First-principles data

gas-phase ligand exchange Cu(dmap)2 + AlH(CH3)2 → CuH(dmap) + Al(dmap)(CH3)2, dmap: 1-dimethylamino-2-propoxide; ωB97M-V//ωB97X-D3(BJ) (remark: not checked against measurements); ΔH≠ at T = 298 K, doublet spin surface, step 2 of 2, relative to separated reactants: -114.3 kJ mol⁻¹
clean Rh(111) single-crystal surface, ordered monolayer of the phosphonic acid C6H2F5O3P (R-PO(OH)2 → RPO3H* + ½ H2, R = pentafluorophenyl), 2.68 molecules per square nanometre, with 1 in the computational cell; optB88-vdW on rev-vdW-DF2 geometries (remark: not checked against measurements; noisy by about 0.05 eV); φ (uncoated substrate): 5.45 eV
Ge(110):H (1 H per top Ge), etch step (*Ge)(*GeH)Ge(OH)2 + HF(g) → (*Ge)GeF(OH)2 + *GeH2 (HF breaking the Ge-Ge chain bond; once the site has reacted with 1 H2O), simulation box with 1.36 nm² in-plane area; rev-vdW-DF2//r2SCAN+rVV10 (remark: not checked against measurements); binding energy of the reactant to the surface (negative if bound): -0.58 eV; energy change on forming the product from the separated reactants: 0.33 eV; reaction energy ΔE at the best site identified (product minus isolated reactants): 0.02 eV
the reaction WOF4* → WOF3* + F* on Si-terminated tetragonal WSi2(112) precovered with 12.1 O per nm², 1.24 nm² cell; rev-vdW-DF2 (remark: this method puts whole depositions too far uphill; the surface itself rearranges; an adsorbed state may be short-lived; it may split as it lands; the layer rearranges into a higher form than its reference, and a lower one may exist; may include a further rebuilding of the surface); reaction energy with each species adsorbed separately: -0.68 eV
luzonite Ga₃AlAs₄ [P4̄3m, cubic], bismuth on the aluminum site, chemically ordered alloy; r2SCAN with HSE06 band edges (remark: such peaks were too low in GaN); emission peak energy for radiative hole capture in charge state 0: 0.81 eV
diamond cubic Si, substitutional beryllium impurity, charge -1, spin 1/2, about Cs symmetry, nucleus: Si with 4 Si at 2.36 to 2.38 Å, 5.78 Å from the atom with the most spin, mean of 2 alike; PBEsol on HSE06 geometries (remark: probably depends on the cell's size; the isotropic part lacks core polarization); Si-29 contact hyperfine constant: -8.35 MHz; anisotropic part b of the silicon-29 hyperfine interaction (where A∥ = a + 2b): -3.78 MHz
Ge-Ge bond cleavage by F⁻ in the germanium cluster model Ge(GeH₃)(OH)₂-GeH₃ in water, 6 extra explicit H2O, [etchant] = 1 M, associative pathway; LC-ωPBE-D3(BJ)/SMD//B3LYP-D4 (remark: this method missed its lab check; the change with temperature is unreliable; ωB97M-V's barriers for Ge and SiGe are far above those from measured etch rates); log10(k_Eyring/s⁻¹) per bond at 80 °C with 1 mol/L etchant: -7.0
amorphous AlOF, ligand transfer F* + Zn(CH3)2 → CH3* + ZnF(CH3), which hands CH3 to a top Al atom (originally bonded to 4 F and 2 O), 1.39 nm² cell; ωB97M-V//r2SCAN+rVV10 (remark: r2SCAN+rVV10 missed its lab check on barriers; a higher saddle may lie on the way; a lower path may exist; one site of one small amorphous model; the barrier may be largely the molecule's release from another site; the starting site has a lower form); reaction barrier with respect to the adsorbed reactant: 1.14 eV; relative energy of the transition state, with the separated reactants as zero: 0.43 eV; transition-state energy relative to the adsorbed products: 0.99 eV
rearranged form of bare β-Ga2O3(010), then modified (O replaced by 2 Cl: 0.7 per nm²), recoil ejection of GaCl from the surface, GaCl (bridging ligands included) given a 10.31 eV kick normal to and out of the surface, 3 Ga-O and 1 Cl-Ga bonds to the surface, Ga lying 0.93 Å below the top atom, 1.37 nm² lateral cell, 0 K, one MD run, desorbing fragment = kicked atoms with retained ligands, minus any fragments that broke loose; r2SCAN molecular dynamics; F_max, restoring force on the departing fragment: 5.13 eV/Å; rise of the departing fragment at the maximum attractive force: 0.89 Å
Au(O) Σ11 (113)/[11̄0] symmetric tilt grain boundary, fcc Au host with O at the boundary, minimum-energy interstitial configuration, one solute per 0.71 nm²; r²SCAN (remark: this method missed its lab check); segregation energy relative to an interstitial site in bulk Au (negative = favorable segregation): -0.32 eV
Ta(CH₃)₃Cl₂ + HBr → Ta(CH₃)₃BrCl + HCl (gas-phase protonolysis); transition-state theory with Eckart tunneling on ωB97M-V//ωB97X-D3(BJ) (remark: this method missed its lab check on rates); log₁₀ of the rate coefficient in cm³ molecule⁻¹ s⁻¹ at 100 °C in the high-pressure limit: -21.7; log₁₀ of the rate coefficient in cm³ molecule⁻¹ s⁻¹ at 200 °C in the high-pressure limit: -19.9; log₁₀ of the rate coefficient in cm³ molecule⁻¹ s⁻¹ at 300 °C in the high-pressure limit: -18.7; log₁₀ of the rate coefficient in cm³ molecule⁻¹ s⁻¹ at 400 °C in the high-pressure limit: -17.9
the gas-phase protolysis Ru(C2H5)Cp(CO)2 + HBr → RuCpBr(CO)2 + C2H6; transition-state theory with Eckart tunneling on PW6B95-D3(BJ)//ωB97X-D3(BJ) (remark: the same calculation in ωB97M-V missed its lab check on rates); log₁₀ of the rate coefficient in cm³ molecule⁻¹ s⁻¹ at 100 °C in the high-pressure limit: -22.6; log₁₀ of the rate coefficient in cm³ molecule⁻¹ s⁻¹ at 200 °C in the high-pressure limit: -20.8; log₁₀ of the rate coefficient in cm³ molecule⁻¹ s⁻¹ at 300 °C in the high-pressure limit: -19.6; log₁₀ of the rate coefficient in cm³ molecule⁻¹ s⁻¹ at 400 °C in the high-pressure limit: -18.7